* CaBr2·6H2O [P321], Se on Br's site: r²SCAN+rVV10 with HSE06 band edges unpaired electron number in the q = +1 state 0.00, unpaired electron number in the q = 0 state 1, unpaired electron number in the q = -1 state 0.00
* rhombohedral RbSn2(PO4)3 [R-3], Rb vacancy, position 3a, x/a = 0, y/b = 0, z/c = 0: r²SCAN with HSE06 band edges (remark: further charges may be stable) (-1/0) thermodynamic transition level above the valence band edge 1.56 eV, (-1/0) thermodynamic transition level below the conduction band edge 4.14 eV
* AgInTe0.5Se1.5 [I-42d], random alloy: r²SCAN+rVV10 heat of mixing 6.5 meV per atom, regular-solution coefficient of the mixing energy 0.069 eV per shared site, volumetric mass density 5.81 g/cm3, (V − V_Vegard)/V_Vegard -0.2 %
* orthorhombic LaInS3 [Pnma], N atom occupying a S lattice site, Wyckoff site 4c, atomic coordinates 0.48, 0.25, 0.12: r²SCAN with HSE06 band edges (-1/+1) thermodynamic transition level above the valence band edge 0.82 eV, (-1/+1) thermodynamic transition level below the conduction band edge 0.97 eV